Task: estimate the r2SCAN with HSE06 band edges result for the Mo<sub>Ba</sub> defect in rhombohedral BTO (R3m) (Δμ<sub>i</sub> = 0 for all elements, relative to the elemental phases) (remark: not checked against measurements).
Answer: ΔH<sub>f</sub> (E<sub>F</sub> = E<sub>VBM</sub> + E<sub>g</sub>/2) 4.14 eV and stable charge state q at midgap E<sub>F</sub> 4 e

Q: What does HSE06 hybrid DFT give for the Ga<sub>Sn</sub> defect in ordered inverse spinel zinc orthostannate (P4<sub>1</sub>22) (Δμ<sub>i</sub> = 0 for all elements, relative to the elemental phases) (remark: not checked against measurements)?
A: The ΔH<sub>f</sub> (E<sub>F</sub> = E<sub>VBM</sub> + E<sub>g</sub>/2) is 0.77 eV, the stable charge state q at midgap E<sub>F</sub> is -1 e, the formation energy at the VBM for charge state +1 is 0.60 eV and the formation energy at the VBM for charge state -1 is 2.43 eV.

Q: What does rev-vdW-DF2 with HSE06 band edges give for Pb on Hf's site in 1T-HfS2 (P-3m1) (with the pure elements as reservoirs) (remark: not checked against measurements)?
A: The ΔH<sub>f</sub> (E<sub>F</sub> = E<sub>VBM</sub> + E<sub>g</sub>/2) is 5.03 eV and the stable charge state q at midgap E<sub>F</sub> is -2 e.

Task: estimate the r2SCAN with HSE06 band edges result for the Cr<sub>i</sub> defect in cubic ordered Mg<sub>0.25</sub>Zn<sub>0.75</sub>Se (P-43m) (ordered alloy, chemical potentials referenced to the elemental phases) (remark: a lower state may be missing; not checked against measurements).
Answer: ΔH<sub>f</sub> (E<sub>F</sub> = E<sub>VBM</sub> + E<sub>g</sub>/2) 1.48 eV and stable charge state q at midgap E<sub>F</sub> 1 e

Q: What does rev-vdW-DF2 with HSE06 band edges give for the P<sub>As</sub> defect in cubic ordered AlSb<sub>0.75</sub>As<sub>0.25</sub> (P-43m) (ordered alloy, chemical potentials referenced to the elemental phases) (remark: not checked against measurements)?
A: The ΔH<sub>f</sub> (E<sub>F</sub> = E<sub>VBM</sub> + E<sub>g</sub>/2) is -0.12 eV and the stable charge state q at midgap E<sub>F</sub> is 0.00 e.

Task: estimate the r2SCAN with HSE06 band edges result for the Sb<sub>Zn</sub> defect in cubic ordered ZnSe<sub>0.25</sub>S<sub>0.75</sub> (P-43m) (ordered alloy, chemical potentials referenced to the elemental phases) (remark: not checked against measurements).
Answer: ΔH<sub>f</sub> (E<sub>F</sub> = E<sub>VBM</sub> + E<sub>g</sub>/2) 3.09 eV and stable charge state q at midgap E<sub>F</sub> 1 e

Q: What does rev-vdW-DF2 with HSE06 band edges give for the Cl<sub>i</sub> defect in cubic ordered Ga<sub>0.75</sub>Al<sub>0.25</sub>P (P-43m) (ordered alloy, chemical potentials referenced to the elemental phases) (remark: a lower state may be missing; not checked against measurements)?
A: The ΔH<sub>f</sub> (E<sub>F</sub> = E<sub>VBM</sub> + E<sub>g</sub>/2) is 2.29 eV and the stable charge state q at midgap E<sub>F</sub> is 1 e.

Task: estimate the rev-vdW-DF2 with HSE06 band edges result for the Ar<sub>i</sub> defect in indium(III) nitride (InN) (Δμ<sub>i</sub> = 0 for all elements, relative to the elemental phases) (remark: an unsure finite-size correction; a lower state may be missing; not checked against measurements).
Answer: ΔH<sub>f</sub> (E<sub>F</sub> = E<sub>VBM</sub> + E<sub>g</sub>/2) 5.96 eV and stable charge state q at midgap E<sub>F</sub> 0.00 e

Q: What does rev-vdW-DF2 with HSE06 band edges give for the Al<sub>Mg</sub> defect in orthorhombic ordered Mg<sub>0.5</sub>Zn<sub>0.5</sub>O (Pmc2<sub>1</sub>) (ordered alloy, chemical potentials referenced to the elemental phases) (remark: not checked against measurements)?
A: The ΔH<sub>f</sub> (E<sub>F</sub> = E<sub>VBM</sub> + E<sub>g</sub>/2) is -2.00 eV and the stable charge state q at midgap E<sub>F</sub> is 1 e.

Task: estimate the rev-vdW-DF2 with HSE06 band edges result for the C<sub>S</sub> defect in B1 lead(II) sulfide (Δμ<sub>i</sub> = 0 for all elements, relative to the elemental phases) (remark: not checked against measurements).
Answer: ΔH<sub>f</sub> (E<sub>F</sub> = E<sub>VBM</sub> + E<sub>g</sub>/2) 4.98 eV and stable charge state q at midgap E<sub>F</sub> -2 e

Q: What does r2SCAN with HSE06 band edges give for the Ca<sub>Sc</sub> defect in cubic scandia (Ia-3) (Wyckoff 8a site with 6 O neighbours, mean distance 2.12 Å, chemical potentials set to the elemental phases) (remark: not checked against measurements)?
A: The ΔH<sub>f</sub> (E<sub>F</sub> = E<sub>VBM</sub> + E<sub>g</sub>/2) is 2.54 eV and the stable charge state q at midgap E<sub>F</sub> is -1 e.

Task: estimate the HSE06 hybrid DFT result for Bi on Al's site in luzonite Ga3AlAs4 (P-43m) (an ordered alloy, with the pure elements as reservoirs) (remark: not checked against measurements).
Answer: ΔH<sub>f</sub> (E<sub>F</sub> = E<sub>VBM</sub> + E<sub>g</sub>/2) 3.00 eV, stable charge state q at midgap E<sub>F</sub> 1 e, formation energy at the VBM for charge state +2 1.70 eV, formation energy at the VBM for charge state +1 2.16 eV and formation energy at the VBM for charge state 0 3.12 eV